First-principles data

Formula & Symmetry & Case & Method & Remark & E_f [eV] \\
\hline
TiS2 & P-3m1 & neutral S vacancy, 27-atom cell, S-rich & LDA & doubtful: it includes the strain energy of another functional's geometry & 2.33 \\
LiMg3Ag4 intermetallic & Im-3m & neutral Ag monovacancy, 32-atom cell, from the pure elements & GGA-PBE & doubtful & 0.73 \\
Sn2GeSi3N8 & C2 & neutral Ge-on-Sn antisite, 28-atom cell, from the pure elements & r²SCAN & doubtful: it includes the strain energy of another functional's geometry & -0.44 \\
rhodium iridium oxide Rh3IrO8 & C2/m & neutral Rh monovacancy (site 2 of 2), 24-atom cell, from the pure elements & MACE-MPA-0 (machine-learned potential) & - & 4.15 \\
MgZnO2 & Cm & neutral Cu interstitial, 32-atom cell, from the pure elements & LDA & doubtful: it includes the strain energy of another functional's geometry & 3.00 \\
Zn3TeO6 (trizinc tellurate) & R3 & neutral Zn monovacancy (site 1 of 3), 40-atom cell, from the pure elements & GGA-PBEsol & - & 5.56 \\
In6SbAs4P & Cm & neutral interstitial Sb, 36-atom cell, from the pure elements & GGA-PBE & doubtful: it includes the strain energy of another functional's geometry & 3.15 \\
gallium aluminum phosphide GaAlP2 & P1 & neutral Ga monovacancy (site 2 of 2), 32-atom cell, from the pure elements & GGA-PBEsol & - & 4.65 \\